DFT results

When B2NP (No. 156) (-1% [1-100] uniaxial strain) is calculated with GFN1-xTB (tight binding), the total energy per atom referenced to zero strain is 1.186 meV atom⁻¹ and the applied uniaxial stress (σ > 0 for tension) is -4.296 GPa. When MgCdTe2 (No. 115) (+1.2% [001] uniaxial strain) is calculated with SevenNet-l3i5 (machine-learned potential), the total energy per atom referenced to zero strain is 0.314 meV atom⁻¹ and the applied uniaxial stress (σ > 0 for tension) is 0.240 GPa. When HfZrSi2O8 (No. 82) (+2% [001] uniaxial strain, lateral dimensions fixed) is calculated with PET-MAD-S 1.6 (machine-learned potential), the total energy per atom referenced to zero strain is 4.023 meV atom⁻¹ and the applied uniaxial stress (σ > 0 for tension) is 6.283 GPa. When Pb4SSe2Te (Cm) (+1.5% biaxial strain in the (100) plane) is calculated with MACE-MPA-0 (machine-learned potential), the total energy per atom referenced to zero strain is 2.324 meV atom⁻¹ and the average of the two in-plane principal stresses (tension taken as positive) is 0.781 GPa. We ran PBEsol on PdAu7 (No. 65) (-3% [100] uniaxial strain, lateral dimensions fixed) (remark: doubtful) and found that its total energy per atom referenced to zero strain is 11.29 meV atom⁻¹. We ran PBEsol on boron suboxide (B6O) (No. 166) (-1.5% [0001] uniaxial strain) and found that its total energy per atom referenced to zero strain is 2.455 meV atom⁻¹ and its applied uniaxial stress (σ > 0 for tension) is -7.022 GPa. When orthorhombic TiNiSi (Pnma) (-3% uniaxial strain along [010]) is calculated with MACE-MPA-0 (machine-learned potential), the total energy per atom referenced to zero strain is 5.510 meV atom⁻¹ and the applied uniaxial stress (σ > 0 for tension) is -4.226 GPa. When La2Ru3Fe3Si4 (No. 10) (-0.5% [010] uniaxial strain) is calculated with PBE (remark: doubtful), the total energy per atom referenced to zero strain is 0.152 meV atom⁻¹. When SrTl (No. 221) (biaxially strained by +2.4% in the (001) plane) is calculated with PBEsol (remark: doubtful), the total energy per atom referenced to zero strain is 6.802 meV atom⁻¹. We ran EAM (force field) on W7Mo (P-4m2) (+1.6% uniaxial strain along [001]) and found that its total energy per atom referenced to zero strain is 5.682 meV atom⁻¹ and its applied uniaxial stress (σ > 0 for tension) is 6.815 GPa. We ran r2SCAN on Sr2ZrRuO6 (No. 87) (biaxially strained by -3% in the (001) plane) (remark: doubtful) and found that its total energy per atom referenced to zero strain is 25.29 meV atom⁻¹. When SiGe (No. 164) (biaxially strained by +0.8% in the (11-20) plane) is calculated with Tersoff (force field), the total energy per atom referenced to zero strain is 1.534 meV atom⁻¹ and the average of the two in-plane principal stresses (tension taken as positive) is 1.427 GPa. When HfZr2Ti3N6 (No. 8) (biaxially strained by +3% in the (001) plane) is calculated with MACE-MPA-0 (machine-learned potential), the total energy per atom referenced to zero strain is 28.76 meV atom⁻¹ and the average of the two in-plane principal stresses (tension taken as positive) is 13.44 GPa. We ran vdW-DF-cx on W4S5Te3 (No. 156) (+2% [1-100] uniaxial strain) and found that its total energy per atom referenced to zero strain is 3.622 meV atom⁻¹ and its applied uniaxial stress (σ > 0 for tension) is 3.330 GPa. We ran PET-MAD-S 1.6 (machine-learned potential) on HfZr3Mo2N6 (P-3m1) (+0.5% biaxial strain in the (11-20) plane) and found that its total energy per atom referenced to zero strain is 0.856 meV atom⁻¹ and its average of the two in-plane principal stresses (tension taken as positive) is 2.446 GPa. We ran MACE-MPA-0 (machine-learned potential) on Ti3W3Ir2 (Pmm2) (+2.4% biaxial strain in the (001) plane) and found that its total energy per atom referenced to zero strain is 21.77 meV atom⁻¹ and its average of the two in-plane principal stresses (tension taken as positive) is 8.854 GPa. We ran SevenNet-l3i5 (machine-learned potential) on Ba3HfTi2O9 (No. 123) (strained +6.75% in shear between [100] and [001]) and found that its total energy per atom referenced to zero strain is 13.44 meV atom⁻¹ and its τ is 6.730 GPa. We ran LDA on Fe3NiN (Pm-3m) (-0.75% uniaxial strain along [110]) (remark: doubtful: it includes the strain energy of another functional's geometry) and found that its total energy per atom referenced to zero strain is -2.187 meV atom⁻¹. We ran PBEsol on BaCaSb4O12 (P-31m) (-0.8% biaxial strain in the (0001) plane) and found that its total energy per atom referenced to zero strain is 1.799 meV atom⁻¹ and its average of the two in-plane principal stresses (tension taken as positive) is -2.261 GPa. When AgO4I (I-42m) (-1% biaxial strain in the (001) plane) is calculated with MACE-MPA-0+D3(BJ) (machine-learned potential) (remark: doubtful: it relaxed to a cell whose proportions differ from the given one's by over 8%), the total energy per atom referenced to zero strain is 0.129 meV atom⁻¹ and the average of the two in-plane principal stresses (tension taken as positive) is -0.144 GPa. When CdHg2S3 (No. 8) (biaxially strained by -2% in the (100) plane) is calculated with PBEsol, the total energy per atom referenced to zero strain is 6.169 meV atom⁻¹ and the average of the two in-plane principal stresses (tension taken as positive) is -1.878 GPa. We ran PBE on Ge2Bi2Te5 (No. 8) (biaxially strained by +3% in the (010) plane) and found that its total energy per atom referenced to zero strain is 8.141 meV atom⁻¹ and its average of the two in-plane principal stresses (tension taken as positive) is 1.246 GPa. When Sn2GeSi (Pmm2) (+0.5% biaxial strain in the (001) plane) is calculated with GFN1-xTB (tight binding), the total energy per atom referenced to zero strain is 0.303 meV atom⁻¹ and the average of the two in-plane principal stresses (tension taken as positive) is 0.371 GPa. We ran SevenNet-0 (machine-learned potential) on La5YO9 (P3m1) (+4.5% shear strain between [0001] and [1-100]) and found that its total energy per atom referenced to zero strain is 5.098 meV atom⁻¹ and its τ is 2.255 GPa. When NiCu2Al (No. 65) (biaxially strained by +3% in the (010) plane) is calculated with EAM (force field) (remark: doubtful: it relaxed to a cell whose proportions differ from the given one's by over 8%), the total energy per atom referenced to zero strain is 2.879 meV atom⁻¹ and the average of the two in-plane principal stresses (tension taken as positive) is 1.043 GPa. When TiTaO4 (No. 65) (-1% [010] uniaxial strain) is calculated with CHGNet 0.3.0 (machine-learned potential), the total energy per atom referenced to zero strain is 0.805 meV atom⁻¹ and the applied uniaxial stress (σ > 0 for tension) is -2.013 GPa. When Sr3ZrTi2O9 (No. 164) (+3% [0001] uniaxial strain, lateral dimensions fixed) is calculated with LDA, the total energy per atom referenced to zero strain is 9.390 meV atom⁻¹ and the applied uniaxial stress (σ > 0 for tension) is 8.279 GPa. When Ta3WVC5 (No. 44) (biaxially strained by +2% in the (001) plane) is calculated with MACE-MPA-0 (machine-learned potential), the total energy per atom referenced to zero strain is 15.90 meV atom⁻¹ and the average of the two in-plane principal stresses (tension taken as positive) is 11.62 GPa. When Cd2ZnS3 (No. 119) (biaxially strained by -3% in the (001) plane) is calculated with AM05, the total energy per atom referenced to zero strain is 8.557 meV atom⁻¹ and the average of the two in-plane principal stresses (tension taken as positive) is -1.995 GPa. We ran PBEsol on Tl3ClBr2 (P-6m2) (+2.25% shear strain between [0001] and [1-100]) and found that its total energy per atom referenced to zero strain is 0.687 meV atom⁻¹ and its τ is 0.291 GPa. We ran SevenNet-l3i5 (machine-learned potential) on Mg2PtPd (No. 225) (+1% [111] uniaxial strain) and found that its total energy per atom referenced to zero strain is 0.541 meV atom⁻¹ and its applied uniaxial stress (σ > 0 for tension) is 1.062 GPa. When orthorhombic PdSn (biaxially strained by -1% in the (100) plane) is calculated with r2SCAN (remark: doubtful), the total energy per atom referenced to zero strain is 1.280 meV atom⁻¹.